We ran DFT-r2SCAN on the 13 non-hydroxyl O atoms (those within 4 Å of the defect) at interstitial H (charge -1; as a hydroxyl; nearest metals Zn at 2.5 Å, Zn at 2.5 Å, Ga at 2.6 Å, Ga at 2.6 Å and Ga at 2.9 Å) in amorphous oxide with a metal composition of In:Ga:Zn = 1:2:1 (remark: not checked against measurements; a learned potential made the glass; metals trap two of the electrons, and in HSE06 such forms are almost never as stable as charge +1; includes a lasting rearrangement of the glass; without the cell's charged background, about 0.2 eV higher per unit of positive charge) and found that its average initial-state O 1s core-level binding energy shift relative to the same atoms in the defect-free structure is 0.05 eV.